At the DFT (r2SCAN) level, a nitrogen-on-phosphorus substitution (N_P) (site 3 of 4) in AlB3P4 [R3m, rhombohedral] (site fraction 1/16) shows a lattice parameter a of 3.319 Å, a unit-cell parameter c of 33.12 Å, a mean dopant–nearest-neighbour distance of 1.649 Å and a relative variation of the volume per atom of -3.867 %. At the DFT (r2SCAN) level, a silicon-on-tin substitution (Si_Sn) in stannite-type Ag2ZnSnS4 (site fraction 1/4) shows a lattice parameter a of 5.419 Å, a unit-cell parameter c of 12.18 Å, a mean distance between the dopant and its 4 nearest neighbours of 2.158 Å and a relative variation of the volume per atom of -2.444 %. According to DFT (PBEsol), a tin-on-indium substitution (Sn_In) (site 3 of 3) in In7GaAs8 [I-4m2, tetragonal] (site fraction 1/14) has a lattice parameter a of 8.583 Å, a unit-cell parameter c of 12.07 Å, a mean distance between the dopant and its 4 nearest neighbours of 2.643 Å and a relative variation of the volume per atom of 0.815 %. According to DFT (r2SCAN), a platinum-on-manganese substitution (Pt_Mn) in MnAl [Pm-3m, cubic] (25% Pt substitution) has a lattice parameter a of 3.042 Å and a mean distance between the dopant and its 8 nearest neighbours of 2.635 Å. According to DFT (r2SCAN), Cl substituting for O (site 1 of 3) in Ca2HfPbO6 [P21/c] (1 in 24) has a lattice parameter a of 5.681 Å, a unit-cell edge length b of 5.912 Å, a unit-cell parameter c of 9.895 Å, a mean distance between the dopant and its 3 nearest neighbours of 2.558 Å and a relative variation of the volume per atom of 3.847 %. According to DFT (r2SCAN), a tungsten-on-tantalum substitution (W_Ta) (8-fold site) in Ta4Al3 [P6/mmm, hexagonal] (site fraction 1/16) has a lattice parameter a of 5.099 Å, a unit-cell parameter c of 5.109 Å, a mean distance between the dopant and its 8 nearest neighbours of 2.764 Å and a relative variation of the volume per atom of -0.684 %. According to DFT (r2SCAN), Br substituting for S in Cu2HgSiS2Te2 [C2] (1 in 8) has a lattice parameter a of 12.27 Å, a unit-cell edge length b of 5.962 Å, a unit-cell parameter c of 5.914 Å, a mean distance between the dopant and its 3 nearest neighbours of 2.888 Å and a relative variation of the volume per atom of 3.675 %. At the DFT (PBEsol) level, a silicon-on-arsenic substitution (Si_As) in LiSeAsS [Cm, monoclinic] (site fraction 1/8) shows a lattice parameter a of 5.298 Å, a unit-cell edge length b of 5.255 Å, a unit-cell parameter c of 5.588 Å and a relative variation of the volume per atom of -0.875 %. According to DFT (r2SCAN), an iridium-on-cobalt substitution (Ir_Co) (site 3 of 3) in CoPd [P3m1, trigonal] (8.33% Ir substitution) has a lattice parameter a of 2.674 Å, a unit-cell parameter c of 12.87 Å, a mean distance between the dopant and its 12 nearest neighbours of 2.630 Å and a relative variation of the volume per atom of 1.208 %. At the DFT (r2SCAN) level, CaY2Cu [P4/mmm] shows a lattice parameter a of 3.533 Å, a unit-cell parameter c of 9.353 Å, a D_calc of 4.003 g/cm3, a nearest-neighbor distance averaged over all atoms of 3.122 Å and a minimum nearest-neighbour distance of 2.985 Å. At the DFT (r2SCAN) level, Sc3RuGa2Al3 [P-62m, hexagonal] shows a lattice parameter a of 6.633 Å, a unit-cell parameter c of 4.150 Å, a D_calc of 4.792 g/cm3, a nearest-neighbor distance averaged over all atoms of 2.660 Å and a minimum nearest-neighbour distance of 2.595 Å. According to hybrid DFT (HSE06), Cr substituting for Ti in ramsdellite TiO2 [Pnma] (1 in 8) has a lattice parameter a of 9.394 Å, a unit-cell edge length b of 2.951 Å, a unit-cell parameter c of 4.867 Å, a mean distance between the dopant and its 6 nearest neighbours of 1.913 Å and a relative variation of the volume per atom of -0.983 %. At the DFT (r2SCAN) level, a germanium-on-phosphorus substitution (Ge_P) (next to 2 Al and 2 B) in GaAl3B2P6 [C2, monoclinic] (site fraction 1/18) shows a lattice parameter a of 5.099 Å, a unit-cell edge length b of 16.12 Å, a unit-cell parameter c of 5.101 Å, a mean distance between the dopant and its 4 nearest neighbours of 2.301 Å and a relative variation of the volume per atom of 0.578 %. At the DFT (r2SCAN) level, Nb5Cr [Cmmm, orthorhombic] shows a lattice parameter a of 4.691 Å, a unit-cell edge length b of 13.39 Å, a unit-cell parameter c of 3.240 Å, a D_calc of 8.431 g/cm3, a nearest-neighbor distance averaged over all atoms of 2.693 Å and a minimum nearest-neighbour distance of 2.644 Å. At the DFT (r2SCAN) level, Ru4IrNiAl4 [P4mm, tetragonal] shows a lattice parameter a of 2.934 Å and a unit-cell parameter c of 15.20 Å. At the DFT (PBEsol) level, CrNi8 [I4/mmm, tetragonal] shows a lattice parameter a of 7.348 Å and a unit-cell parameter c of 3.460 Å. At the DFT (r2SCAN) level, a hafnium-on-vanadium substitution (Hf_V) in palmierite-type Sr3V2O8 (site fraction 1/4) shows a lattice parameter a of 5.697 Å, a unit-cell parameter c of 20.24 Å, a mean distance between the dopant and its 4 nearest neighbours of 1.915 Å and a relative variation of the volume per atom of 3.789 %. According to hybrid DFT (HSE06), an iridium-on-lutetium substitution (Ir_Lu) in LuTaO4 [P2/c, monoclinic] (site fraction 1/4) has a lattice parameter a of 4.910 Å, a unit-cell edge length b of 5.729 Å, a unit-cell parameter c of 5.184 Å and a relative variation of the volume per atom of -1.973 %. At the DFT (r2SCAN) level, a lead-on-aluminum substitution (Pb_Al) in Ta4AlC3 MAX phase (12.5% Pb substitution) shows a lattice parameter a of 3.132 Å, a unit-cell parameter c of 24.27 Å, a mean distance between the dopant and its 12 nearest neighbours of 3.043 Å and a relative variation of the volume per atom of 0.797 %. At the DFT (r2SCAN) level, a zinc-on-aluminum substitution (Zn_Al) in ZrCuAl2 [P4/mmm, tetragonal] (site fraction 1/16) shows a lattice parameter a of 4.040 Å, a unit-cell parameter c of 3.969 Å, a mean distance between the dopant and its 12 nearest neighbours of 2.839 Å and a relative variation of the volume per atom of -0.115 %. According to DFT (r2SCAN), Hg substituting for Ga (site 1 of 3) in Ga7Te10 [R32] (1 in 14) has a lattice parameter a of 14.62 Å, a unit-cell parameter c of 18.21 Å, a mean distance between the dopant and its 4 nearest neighbours of 2.804 Å and a relative variation of the volume per atom of 1.413 %. According to DFT (r2SCAN), MgPd2Al2 [P-1, triclinic] has a lattice parameter a of 3.091 Å, a unit-cell edge length b of 4.226 Å, a unit-cell parameter c of 6.682 Å, a D_calc of 6.011 g/cm3, a nearest-neighbor distance averaged over all atoms of 2.611 Å and a mean nearest-neighbour (NN) distance of palladium for a coordination number of 11 of 2.809 Å. According to DFT (PBEsol), a gadolinium-on-yttrium substitution (Gd_Y) in AlB2-type YB2 [P6/mmm, hexagonal] (site fraction 1/18) has a lattice parameter a of 3.274 Å, a unit-cell parameter c of 3.829 Å, a mean distance between the dopant and its 12 nearest neighbours of 2.696 Å and a relative variation of the volume per atom of 0.135 %. At the DFT (r2SCAN) level, InGa3P3As [Amm2] shows a lattice parameter a of 3.966 Å, a unit-cell edge length b of 7.955 Å and a unit-cell parameter c of 11.26 Å.